With HSE06 on r2SCAN geometries, we obtain for an H atom (neighbours Ga at 1.62 Å (which has 3 O), In at 2.21 Å (5 O); nearest O at 2.58 and 2.96 Å) at an O vacancy holding two H (charge +2; as one H on metal and a hydroxyl; the missing O was bonded to 2 In and 1 Ga; nearest metals Ga at 1.8 Å, In at 2.1 Å, In at 3.0 Å, Ga at 3.7 Å and Ga at 3.7 Å) in amorphous form of InGaZnO₄ (remark: such values missed their lab check, which had only other elements; a learned potential made the glass) a C_Q(²H) of 0.061 MHz and a η (EFG) of 0.35.